DFT results

NbH (Cccm) | r2SCAN | interband ε2 (3 eV) 16 | interband ε2 (5 eV) 9.9
TiV2 (P6_3/mmc) | r2SCAN | absorption of a small sphere in water (400 to 700 nm) 11 μm²/μm³ | absorption of a small sphere in water (700 to 1350 nm) 3.4 μm²/μm³
α-Zr2N2S | r2SCAN | shear modulus 85.0 GPa | Young's modulus 218 GPa | Poisson ratio 0.28 | density 5.52 g/cm³ | hydrostatic bulk modulus 168 GPa | universal anisotropy index 0.36
Cd3(AsO4)2 (P2_1/c) | r2SCAN | hole mass (at 16° from [10−1]) 2.4 m_e | hole mass (at 3° from [101]) 5.6 m_e | hole mass (along b) 14 m_e
RbWO(P2O7) (P2_1/c) | r2SCAN+U | field gradient Vzz (Rb) 3.88 ×10²¹ V/m² | field gradient's asymmetry (Rb) 0.45 | quadrupole coupling size (Rb) 12.5 MHz | highest NQR line (Rb) 6.47 MHz | field gradient Vzz (W) -3.64 ×10²¹ V/m² | field gradient's asymmetry (W) 0.71
TmP5 (P21/m) | r2SCAN | electron mass (at 6° from the normal to the bc plane) 0.34 m_e | electron mass (at 6° from c) 0.44 m_e | electron mass (along b) 0.92 m_e
YMgCo (C2/m) | r2SCAN | states at the Fermi level per eV per atom of its element (Y 4d) 0.78 | states at the Fermi level per eV per atom of its element (Co 3d) 0.45
Au3GeSb2 (I4/mmm) | r2SCAN | mean Bader charge (Au) -0.55 e | mean Bader charge (Ge) 0.50 e | mean Bader charge (Sb) 0.57 e
Ba4Pt2In3 (C2/m) | r2SCAN | electrons per atom (filled shells, In 5p) 2.6 | band centre from the Fermi level (filled shells, In 5p) -2.05 eV
L21 Co2HfAl | r2SCAN | electrons per atom (filled shells, Co 3d) 7.9 | band centre from the Fermi level (filled shells, Co 3d) -2.27 eV | electrons per atom (filled shells, Hf 5d) 3.3 | band centre from the Fermi level (filled shells, Hf 5d) -2.90 eV | electrons per atom (filled shells, Al 3p) 2.5 | band centre from the Fermi level (filled shells, Al 3p) -3.42 eV
LiFeV(PO4)2(OH)2 (P1) | r2SCAN+U | electron mass (along b) 0.92 m_e | electron mass (at 16° from c) 34 m_e
C16H11CdIN2O (P-1) | r2SCAN+rVV10 | formation energy -0.1 eV per atom